| crystal | symmetry | case | theory | result |
|---|---|---|---|---|
| Ba2LaPd4Sn3 | C222 | Sr on the Ba site (Sr_Ba), on 1 of 6 sublattice sites | DFT-PBEsol | density of states within about 0.4 eV of the Fermi level 0.603 states/eV per atom |
| hexagonal Ta2N | P-31m | Co on the Ta site (Co_Ta), on 1 of 18 sublattice sites | r²SCAN+rVV10 | density of states within about 0.4 eV of the Fermi level 0.360 states/eV per atom; spin polarisation near the Fermi level -6.86 %; net spin moment of the cell 2.355 μB; largest spin moment on one atom 1.912 μB |
| La5YAs6(010) slab | C2/m | 19.3 Å thick film | DFT (LDA) | density of states within about 0.2 eV of the Fermi level 0.217 states/eV per atom |
| ZrNiAl-type GdPdAl(10-10) slab | - | 6.2 Å thick film | PBEsol+SOC | largest spin moment on one atom 6.756 μB; largest orbital moment on one atom, in size 0.203 μB |